r2SCAN predicts that a (001) slab of Zr2HfN4 (#63) (remark: may be polar) has a surface energy γ of 1.69 J/m^2.
PBEsol gives the (110) surface of FeAl3Si2 (Pbcn) (no spin) a surface energy γ of 1.45 J/m^2.
PBEsol predicts that a (310) slab of Cr3Si-type SnMo3 has a surface energy γ of 2.47 J/m^2.
r2SCAN gives a (001) slab of Ti7GeO16 (#1) a surface energy γ of 1.13 J/m^2.
r2SCAN+rVV10 gives the (201) surface of Cd4GeSe6 (Cc) a surface energy γ of 0.48 J/m^2.
r2SCAN+rVV10 gives a (331) slab of Pt4NdNa (#216) a surface energy γ of 1.79 J/m^2.
r2SCAN+rVV10 predicts that the (021) surface of ScCuIn2 (Cmcm) has a surface energy γ of 1.12 J/m^2.
r2SCAN predicts that a (210) slab of BaAsF10B (#62) (remark: perhaps lowered by a distortion) has a surface energy γ of 0.28 J/m^2.
r2SCAN predicts that a (110) slab of IrSbTe (#198) has a surface energy γ of 1.36 J/m^2.
r2SCAN+rVV10 gives a (110) slab of Tc2MoTi (#225) a surface energy γ of 3.37 J/m^2.
r2SCAN predicts that a (012) slab of potassium dimolybdate (#2) has a surface energy γ of 0.27 J/m^2.
r2SCAN gives a (11-3) slab of PbRh2Ba2 (#15) a surface energy γ of 0.61 J/m^2.
r2SCAN predicts that a (101) slab of Ta2Hf2C3 (#12) has a surface energy γ of 2.33 J/m^2.
r2SCAN predicts that a (114) slab of NiLaBN (#129) (no spin) has a surface energy γ of 1.23 J/m^2.
r2SCAN predicts that a (111) slab of AlCuLi2 (#216) has a surface energy γ of 0.83 J/m^2.
r2SCAN gives a (041) slab of Ru2SiB2 (#65) (remark: perhaps lowered by a distortion) a surface energy γ of 0.59 J/m^2.
r2SCAN predicts that the (112) surface of Ru3AuAl4 (Pmmm) has a surface energy γ of 2.11 J/m^2.
r2SCAN predicts that a (0001) slab of Ga2Co15Ce2 (#166) has a surface energy γ of 1.95 J/m^2.
r2SCAN gives a (112) slab of Sn2Pd8As (#123) a surface energy γ of 1.28 J/m^2.
r2SCAN gives a (0001) slab of NdTlSe2 (#166) (remark: may be polar) a surface energy γ of 0.69 J/m^2.
r2SCAN+rVV10 predicts that the (1-11) surface of Cu2ZnSnTe3Se (P1) has a surface energy γ of 0.50 J/m^2.
r2SCAN gives a (20-1) slab of thorium titanate (#12) a surface energy γ of 0.85 J/m^2.
r2SCAN+D4 predicts that a (001) slab of rhodium(III) iodide (#12) has a surface energy γ of 0.11 J/m^2.
r2SCAN+rVV10 predicts that a (210) slab of cubic antiperovskite PbCa3O has a surface energy γ of 1.19 J/m^2.
r2SCAN predicts that a (001) slab of ordered Zr0.5Ti0.5Si (#31) has a surface energy γ of 1.91 J/m^2.
r2SCAN+rVV10 predicts that a (001) slab of Sn4SbTe3 (#139) has a surface energy γ of 0.38 J/m^2.
r2SCAN+rVV10 gives the (210) surface of β-brass (CuZn) (Pm-3m) a surface energy γ of 1.81 J/m^2.
r2SCAN predicts that the (041) surface of BaPtIn2 (Cmcm) has a surface energy γ of 0.71 J/m^2.
r2SCAN+rVV10 gives the (001) surface of La2ScSi2 (P4/mbm) a surface energy γ of 1.50 J/m^2.
r2SCAN+U+rVV10 predicts that a (110) slab of rutile molybdenum dioxide has a surface energy γ of 1.40 J/m^2.
r2SCAN predicts that a (211) slab of Zn2Ti3N (#213) has a surface energy γ of 2.11 J/m^2.
r2SCAN+rVV10 predicts that a (001) slab of ordered Sn0.75Ge0.25 (#115) has a surface energy γ of 0.84 J/m^2.